MoCrSi4 (P4/mmm) by r2SCAN meta-GGA -> density of states at the Fermi energy 0.060 per eV per atom
Mg4Ag2In5 (P2/m) by r2SCAN meta-GGA -> density of states at the Fermi energy 0.31 per eV per atom
NbPt9Ga2 (P4/mmm) by r2SCAN meta-GGA -> density of states at the Fermi energy 0.41 per eV per atom
Sn3Mg6Ca2 (No. 189) by r2SCAN meta-GGA -> density of states at the Fermi energy 0.27 per eV per atom
Rh5Si3 (Pbam) by r2SCAN meta-GGA -> density of states at the Fermi energy 0.51 per eV per atom
Sn6SbTe3Se2 (No. 12) by r2SCAN+rVV10 -> density of states at the Fermi energy 0.34 per eV per atom
Ni7Sc3P4 (No. 12) by r2SCAN meta-GGA -> density of states at the Fermi energy 0.54 per eV per atom
La2YCu2 (P4/mbm) by r2SCAN meta-GGA -> density of states at the Fermi energy 0.98 per eV per atom
niobium germanium carbide MAX phase (No. 194) by r2SCAN meta-GGA -> density of states at the Fermi energy 0.33 per eV per atom
SrLa3P4 (P2/c) by r2SCAN+rVV10 -> density of states at the Fermi energy 0.81 per eV per atom
Pd6GeAs2 (No. 189) by r2SCAN meta-GGA -> density of states at the Fermi energy 0.46 per eV per atom
ScY4Se4 (No. 87) by r2SCAN meta-GGA -> density of states at the Fermi energy 0.57 per eV per atom